Computed values

Compound & Space group & System & Method & Remark & Surface energy per unit area [J m⁻²] \\
\hline
Al$_{3}$B$_{2}$P$_{4}$As(010) & No. 8 & 3.6 Å thin film & PBEsol+D3(BJ) & doubtful: it includes the strain energy of another functional's geometry & 1.01 \\
SnTiScN(11$\bar{2}$0) & No. 186 & 7.9 Å thin film & HSE06 & doubtful: it includes the strain energy of another functional's geometry & 1.47 \\
MgSr$_{4}$Ba$_{5}$(101) & No. 123 & 8.6 Å thin film & r2SCAN & - & 0.42 \\
HoTl3 & Pm-3m & (111) surface, 8.1 Å film & PBEsol & - & 0.61 \\
Zr2Sn & P63/mmc & (10-10) surface, 8.7 Å film & r2SCAN & - & 1.72 \\
Sn$_{2}$Ag$_{2}$Au$_{3}$(001) & No. 12 & 12.7 Å thin film & r2SCAN & doubtful: it includes the strain energy of another functional's geometry & 0.71 \\
VRbCl$_{6}$(010) & No. 12 & 17.2 Å thin film & HSE06 & doubtful: it includes the strain energy of another functional's geometry & 0.01 \\
Hg2Zn3Te5 & I-4m2 & (100) surface, 8.8 Å film & PBEsol & - & 0.25 \\
Hf2NiP & P21/m & (010) surface, 3.6 Å film & PBEsol & - & 2.42 \\
Ti5In4 & I4/mmm & (110) surface, 14.3 Å film & HSE06 & doubtful: it includes the strain energy of another functional's geometry & 1.77 \\
Tl2Cu2GeTe4 & Fmm2 & (110) surface, 12.4 Å film & HISS & doubtful: it includes the strain energy of another functional's geometry & 0.14 \\
scheelite ReRbO$_{4}$(001) & - & 13.0 Å thin film & HSE06 & - & 0.13 \\
Mo$_{5}$V(100) & No. 65 & 4.4 Å thin film & r2SCAN & - & 2.96 \\
TaZrSi(100) & No. 129 & 9.5 Å thin film & r2SCAN+SOC & doubtful: it includes the strain energy of another functional's geometry & 2.57 \\
Mo$_{2}$V$_{7}$(100) & No. 12 & 9.0 Å thin film & r2SCAN & - & 3.05 \\
Al$_{5}$Pd$_{4}$Mn(101) & No. 123 & 11.8 Å thin film & r2SCAN & doubtful & 1.85 \\
IrK$_{2}$O$_{4}$(001) & No. 12 & 5.8 Å thin film & LDA & doubtful: it includes the strain energy of another functional's geometry & 0.52 \\
AuScY$_{2}$(010) & No. 44 & 12.7 Å thin film & PBEsol & - & 1.07 \\
ordered Ta$_{0.5}$Nb$_{0.5}$C(101) & No. 141 & 11.9 Å thin film & r2SCAN+SOC & - & 2.34 \\
Ta$_{2}$Ti$_{2}$C$_{3}$(001) & No. 12 & 5.2 Å thin film & r2SCAN & - & 2.40 \\
V$_{2}$Mg$_{3}$O$_{8}$(0001) & No. 166 & 13.7 Å thin film & r2SCAN & - & 1.79 \\
CrCoB & Fmmm & (110) surface, 3.5 Å film & PBEsol+SOC & doubtful: it includes the strain energy of another functional's geometry & 3.36 \\
Sc3RuCo2Sn3 & P-62m & (10-10) surface, 19.2 Å film & BEEF-vdW & doubtful: it includes the strain energy of another functional's geometry & 1.42 \\
AlPt$_{2}$CaSi(100) & No. 129 & 12.4 Å thin film & PBEsol & - & 1.23 \\
NiCoGeSi(110) & No. 25 & 6.7 Å thin film & PBEsol & - & 1.31 \\
AgW$_{6}$(10$\bar{1}$0) & No. 148 & 3.4 Å thin film & PBEsol & - & 2.80 \\
GaAgSc(11$\bar{2}$0) & No. 194 & 8.9 Å thin film & PET-MAD-S 1.6 (machine-learned potential) & - & 1.51 \\
SnZnBa$_{2}$(010) & No. 11 & 14.4 Å thin film & PET-OMat-S (machine-learned potential) & - & 0.44 \\
TiNb$_{3}$Hf$_{2}$C$_{6}$(100) & No. 12 & 14.3 Å thin film & r2SCAN+SOC & doubtful: it includes the strain energy of another functional's geometry & 3.55 \\
In$_{3}$Te$_{2}$(11$\bar{2}$0) & No. 166 & 4.3 Å thin film & HSE06 & doubtful: it includes the strain energy of another functional's geometry & 0.22 \\
VTi$_{2}$C(11$\bar{2}$0) & No. 194 & 4.4 Å thin film & r2SCAN & - & 2.36 \\
Cu$_{5}$Pd$_{4}$(110) & No. 139 & 11.3 Å thin film & SOGGA & - & 1.94 \\